Simulation summary

Crystal & Symmetry & Functional & Result \\
\hline
La8Ag2Ga & No. 12 & r2SCAN & per-atom electron population of the occupied Ga(4s) states 1.2; normalized first moment of the occupied Ga 4s projected density of states about EF -5.95 eV; per-atom electron population of the occupied Ga(4p) states 2.1; normalized first moment of the occupied Ga 4p projected density of states about EF -1.45 eV \\
Pt2ZnSi2 & No. 12 & r2SCAN & closest Si–Si contact distance 2.39 Å; nearest-neighbour Pt–Si distance 2.43 Å; nearest-neighbour Pt–Zn distance 2.65 Å \\
NpS3 & No. 11 & r2SCAN+rVV10 & bulk elastic modulus 36 GPa \\
YRhCuGe2 & No. 119 & r2SCAN & interband ε2 at 0.5 eV 51; interband ε2 at 0.75 eV 40; interband ε2 at 1 eV 33; interband ε2 at 1.25 eV 17; interband ε2 at 1.5 eV 11; interband ε2 at 2 eV 9.5 \\
PaReAl2 & No. 11 & r2SCAN & free-carrier plasma energy without interband screening 2.36 eV; smallest principal Drude plasma energy ħω_p 1.97 eV; ħω of the lowest plasmon 18.18 eV; total solar absorptance of an opaque surface 44 %; T_lum (film thickness 10 nm) 16 %; hyperbolic bandwidth 0.00 eV \\
Zn7Ga4Al & P-3m1 & r2SCAN & per-atom electron population of the occupied Zn(3d) states 10; normalized first moment of the occupied Zn 3d projected density of states about EF -7.93 eV; per-atom electron population of the occupied Ga(4s) states 1.4; normalized first moment of the occupied Ga 4s projected density of states about EF -6.07 eV; per-atom electron population of the occupied Ga(4p) states 2.6; normalized first moment of the occupied Ga 4p projected density of states about EF -4.49 eV \\
Ti2MnCo & No. 123 & r2SCAN & volume per atom 13 A^3/atom \\
HfZrNi & Cm & r2SCAN & Hf 5d contribution to N(EF) in states per eV per Hf atom 0.87; Zr 4d contribution to N(EF) in states per eV per Zr atom 0.95; Ni 3d contribution to N(EF) in states per eV per Ni atom 0.39 \\
Ti4AuAlC2 & No. 187 & r2SCAN & per-atom electron population of the occupied Ti(3d) states 2.8; normalized first moment of the occupied Ti 3d projected density of states about EF -2.28 eV; per-atom electron population of the occupied Au(5d) states 9.6; normalized first moment of the occupied Au 5d projected density of states about EF -4.78 eV; per-atom electron population of the occupied Al(3p) states 2.4; normalized first moment of the occupied Al 3p projected density of states about EF -2.49 eV \\
Ca(VO)2(PO4)2 & Fdd2 & r2SCAN+U & elastic constant C44 69.3 GPa; elastic constant C55 99.1 GPa; elastic constant C66 79.5 GPa \\
Ag3Sb2F18 & No. 14 & r2SCAN+rVV10 & electron effective mass along b 9.1 m₀; electron effective mass along c 14 m₀ \\
Y2RuIr3P4 & P-4m2 & r2SCAN & Y 4d contribution to N(EF) in states per eV per Y atom 0.52; Ru 4d contribution to N(EF) in states per eV per Ru atom 0.48; Ir 5d contribution to N(EF) in states per eV per Ir atom 0.25; P 3p contribution to N(EF) in states per eV per P atom 0.19 \\
CaMgRuH6 & No. 216 & r2SCAN & nearest-neighbour Ru–H distance 1.69 Å; nearest-neighbour Ca–H distance 2.44 Å; nearest-neighbour Mg–H distance 2.44 Å \\
ScNiPt2 & No. 123 & r2SCAN & d ln M/d ln V 1.17; K 197 GPa \\
Pa2O4Se & No. 166 & r2SCAN shifted to the HSE06 gap & calculated blueshift of the absorption onset from the bandgap 0.20 eV; direct absorption onset at α = 10 μm⁻¹ 1.98 eV; α_direct at λ = 589 nm 16 per μm; ideal solar conversion efficiency of a 0.5 micron thick PV cell without phonon-assisted absorption 21.1 % \\
Na2MoO3(SeO3) & No. 198 & r2SCAN & bulk elastic modulus 47 GPa \\
C11H8Cl2N2OS & No. 2 & r2SCAN+rVV10 & energy above the convex hull 299 meV per atom; crystal binding energy relative to isolated atoms 4.99 eV/atom; theoretical density 1.67 g/cm³ \\
TaV5Mo4 & No. 123 & r2SCAN & interband ε2 at 0.5 eV 102; interband ε2 at 0.75 eV 48; interband ε2 at 1 eV 30; interband ε2 at 1.25 eV 27; interband ε2 at 1.5 eV 27; interband ε2 at 2 eV 27 \\
Y5Ag4Al & No. 123 & r2SCAN & hyperbolic bandwidth 0.00 eV; mean interband ε″ (800–2500 nm) 35 \\
Y2Au6Al & No. 164 & r2SCAN & interband ε2 at 0.5 eV 81; interband ε2 at 0.75 eV 69; interband ε2 at 1 eV 52; interband ε2 at 1.25 eV 39; interband ε2 at 1.5 eV 30; interband ε2 at 2 eV 13 \\
ScPdZn & No. 189 & r2SCAN & interband ε2 at 3 eV 9.4; interband ε2 at 5 eV 8.4 \\
PaMn2Si2C & No. 123 & r2SCAN & mean Bader atomic volume of protactinium 19.3 Å³; mean Bader atomic volume of manganese 10.2 Å³; mean Bader atomic volume of silicon 16.2 Å³; mean Bader atomic volume of carbon 10.3 Å³ \\
Sc4Pd2PtAu & No. 166 & r2SCAN & free-carrier plasma energy without interband screening 5.19 eV; smallest principal Drude plasma energy ħω_p 5.13 eV; ħω of the lowest plasmon 11.72 eV; plasmonic quality factor −ε1/ε2 at 633 nm 0.92; total solar absorptance of an opaque surface 37 %; T_lum (film thickness 10 nm) 59 % \\
HfAg5 & No. 12 & r2SCAN & real part of the dielectric constant at a wavelength of 633 nm -0.10; ε″(633 nm) 12 \\